Relaxed structures from a DFT study of one impact of a neutral 25 eV Ar atom on GaN(0001), with three Cl for every four top Ga atoms; incident along the normal, aimed at a point 0.1 Å from the highest Ga atom, on a line that passes 1.78 Å from Cl 1.8 Å above the top and 1.85 Å from Cl 1.8 Å above the top

They can include metastable forms, forms that only their symmetry keeps from distorting, and reference structures, such as a clean host or a free molecule. Many lattices were held, and may come from another functional. Learned potentials proposed many of the starting structures, and made any amorphous part.

A slab after an impact (8 Cl, 72 Ga, 9 H and 72 N atoms), relaxed in r2SCAN with the first 33 atoms held:
161
Lattice="-5.5028 9.5311 0 -11.0056 0 0 0 0 30.7" pbc="T T F"
H -9.177 0.01 2
H -11.912 1.589 2
H -9.177 3.168 2
H -3.674 3.187 2
H -6.409 4.766 2
H -3.674 6.345 2
H -9.177 6.364 2
H -11.912 7.943 2
H -9.177 9.522 2
N -3.667 0.003 3.02
N -6.42 1.589 2.954
N -0.921 1.589 3.02
N -9.17 3.18 3.02
N -3.667 3.174 3.02
N -11.923 4.766 2.954
N -6.423 4.766 3.02
N -14.672 6.357 3.02
N -9.17 6.351 3.02
N -11.926 7.943 3.02
N -6.42 7.943 2.954
N -14.672 9.528 3.02
Ga -7.298 0.068 3.603
Ga -10.088 1.589 3.639
Ga -4.665 1.589 3.603
Ga -7.298 3.109 3.603
Ga -12.8 3.245 3.603
Ga -10.167 4.766 3.603
Ga -4.586 4.766 3.639
Ga -12.8 6.286 3.603
Ga -7.298 6.422 3.603
Ga -10.088 7.943 3.639
Ga -4.665 7.943 3.603
Ga -7.298 9.463 3.603
N -1.839 0.007 5.569
N -10.087 1.588 5.567
N -4.579 1.588 5.568
N -7.342 3.183 5.567
N -1.838 3.169 5.569
N -10.081 4.764 5.568
N -4.586 4.766 5.568
N -7.342 6.346 5.569
N -12.844 6.361 5.569
N -15.583 7.943 5.568
N -10.089 7.942 5.567
N -12.845 9.524 5.567
Ga -3.665 0.008 6.225
Ga -6.422 1.588 6.202
Ga -0.923 1.588 6.225
Ga -9.167 3.183 6.228
Ga -3.665 3.169 6.225
Ga -11.923 4.765 6.197
Ga -6.43 4.764 6.224
Ga -9.169 6.346 6.225
Ga -14.671 6.362 6.225
Ga -11.932 7.944 6.225
Ga -6.42 7.942 6.196
Ga -14.67 9.524 6.229
N -9.171 0.005 8.183
N -3.67 0.003 8.183
N -11.917 1.59 8.183
N -6.422 1.59 8.17
N -9.171 3.175 8.182
N -3.669 3.178 8.182
N -11.921 4.766 8.171
N -6.421 4.763 8.183
N -9.172 6.355 8.183
N -3.67 6.355 8.182
N -11.924 7.948 8.184
N -6.419 7.943 8.169
Ga -7.338 0.008 8.832
Ga -1.832 -0.001 8.818
Ga -10.084 1.59 8.835
Ga -4.594 1.59 8.824
Ga -12.838 3.179 8.819
Ga -7.338 3.172 8.832
Ga -10.088 4.762 8.823
Ga -4.587 4.766 8.821
Ga -12.838 6.354 8.818
Ga -7.335 6.356 8.818
Ga -15.591 7.948 8.823
Ga -10.089 7.944 8.822
N -7.344 0.013 10.801
N -1.833 0.001 10.779
N -10.075 1.589 10.803
N -4.601 1.589 10.786
N -12.838 3.176 10.779
N -7.345 3.166 10.8
N -10.083 4.754 10.786
N -4.588 4.765 10.78
N -12.838 6.356 10.779
N -7.336 6.352 10.778
N -10.092 7.943 10.781
N -15.585 7.955 10.785
Ga -3.671 0.006 11.403
Ga -11.911 1.588 11.413
Ga -3.671 3.172 11.403
Ga -11.917 4.767 11.405
Ga -6.426 4.755 11.412
Ga -9.175 6.351 11.403
Ga -3.672 6.358 11.402
Ga -6.415 7.941 11.404
Ga -11.931 7.954 11.414
Ga -9.169 0.003 11.474
Ga -6.424 1.589 11.474
Ga -9.17 3.174 11.475
N -3.669 0.013 13.371
N -11.894 1.589 13.372
N -3.669 3.166 13.371
N -6.435 4.741 13.372
N -11.912 4.771 13.371
N -9.182 6.347 13.37
N -3.678 6.363 13.37
N -6.408 7.937 13.371
N -11.938 7.969 13.373
N -9.169 0.004 13.458
N -6.42 1.59 13.459
N -9.169 3.177 13.46
Ga -1.825 0.004 13.963
Ga -12.831 3.173 13.965
Ga -4.594 4.762 13.963
Ga -7.339 6.344 13.965
Ga -12.84 6.365 13.966
Ga -10.097 7.949 13.964
Ga -7.337 0.003 14.12
Ga -10.086 1.59 14.12
Ga -4.579 1.589 14.057
Ga -7.337 3.176 14.12
Ga -10.092 4.771 14.057
Ga -4.587 7.939 14.055
N -1.8 0.004 15.922
N -12.806 3.177 15.925
N -4.606 4.738 15.925
N -7.352 6.323 15.925
N -12.857 6.391 15.925
N -10.106 7.972 15.924
N -7.342 0.006 16.105
N -10.081 1.591 16.106
N -4.536 1.59 16.101
N -7.343 3.168 16.104
N -10.118 4.811 16.096
N -4.612 7.901 16.098
Ga -0.929 1.589 16.637
Ga -3.612 3.221 16.561
Ga -11.993 4.797 16.565
Ga -6.417 4.772 16.637
Ga -3.662 6.284 16.562
Ga -9.163 6.426 16.56
Ga -11.917 7.934 16.64
Ga -6.488 7.916 16.561
Ga -9.113 9.489 16.562
Ga -6.4 1.589 16.777
Ga -9.183 3.202 16.77
Ga -14.685 9.515 16.778
Cl -13.732 4.78 18.392
Cl -8.247 7.949 18.391
Cl -1.593 1.604 18.737
Cl -6.067 5.359 18.725
Cl -11.592 7.396 18.745
Cl -6.078 1.615 18.922
Cl -9.346 3.533 18.906
Cl -14.87 9.238 18.916
